Computed values

ordered IrTeI0.5Cl0.5 (space group Pmm2)
functional: r²SCAN+rVV10
volume: 26.1 Å³/atom

Sr2PtTl4In4 (space group P4/mmm)
functional: r2SCAN
volume: 27.0 Å³/atom

RhAsSe (space group P2_13)
functional: r²SCAN+rVV10
volume: 17.6 Å³/atom

KAg3S2 (space group P-3m1)
functional: r²SCAN+rVV10
volume: 25.6 Å³/atom